Relaxed structures from a DFT study of a free-standing 1.88 nm thick (110) film of PtAl2 (Fm-3m); 9 atomic layers

They can include metastable forms, forms that only their symmetry keeps from distorting, and reference structures, such as a clean host or a free molecule. Many lattices were held, and may come from another functional.

A film (18 Al and 9 Pt atoms), relaxed in PBEsol:
27
Lattice="4.172 0 0 0 5.9 0 0 0 31.7" pbc="T T F"
Al 0 1.558 7.621
Pt 2.086 2.95 7.598
Al 0 4.342 7.621
Pt 0 0 9.572
Al 2.086 1.48 9.63
Al 2.086 4.42 9.63
Al 0 1.471 11.677
Pt 2.086 2.95 11.697
Al 0 4.429 11.677
Pt 0 0 13.769
Al 2.086 1.47 13.765
Al 2.086 4.43 13.765
Al 0 1.475 15.85
Pt 2.086 2.95 15.85
Al 0 4.425 15.85
Pt 0 0 17.931
Al 2.086 1.47 17.935
Al 2.086 4.43 17.935
Al 0 1.471 20.023
Pt 2.086 2.95 20.003
Al 0 4.429 20.023
Pt 0 0 22.128
Al 2.086 1.48 22.07
Al 2.086 4.42 22.07
Al 0 1.558 24.079
Pt 2.086 2.95 24.102
Al 0 4.342 24.079

A film (18 Al and 9 Pt atoms), relaxed in r2SCAN:
27
Lattice="4.172 0 0 0 5.9 0 0 0 31.7" pbc="T T F"
Al 0 1.563 7.618
Pt 2.086 2.95 7.59
Al 0 4.337 7.618
Pt 0 0 9.558
Al 2.086 1.485 9.62
Al 2.086 4.415 9.62
Al 0 1.466 11.675
Pt 2.086 2.95 11.692
Al 0 4.434 11.675
Pt 0 0 13.764
Al 2.086 1.471 13.768
Al 2.086 4.429 13.768
Al 0 1.473 15.85
Pt 2.086 2.95 15.85
Al 0 4.427 15.85
Pt 0 0 17.936
Al 2.086 1.471 17.932
Al 2.086 4.429 17.932
Al 0 1.466 20.025
Pt 2.086 2.95 20.008
Al 0 4.434 20.025
Pt 0 0 22.142
Al 2.086 1.485 22.08
Al 2.086 4.415 22.08
Al 0 1.563 24.082
Pt 2.086 2.95 24.11
Al 0 4.337 24.082
